{"formula": "MgPb₂Sn₃Te₆", "sg": "C2/m", "xc": "r²SCAN", "m_h* (harmonic average over directions) [m0]": 0.161}
{"formula": "half-Heusler TiPtGe", "sg": "F-43m", "case": "+1% uniaxial strain along [111]", "xc": "r²SCAN", "total energy per atom referenced to zero strain [meV/atom]": 1.170, "axial stress under uniaxial loading (tensile positive) [GPa]": 2.236}